DFT results

compound; case; method; remark; EA [eV]
ZrSSe; atomically thin sheet; PBEsol; doubtful; 5.7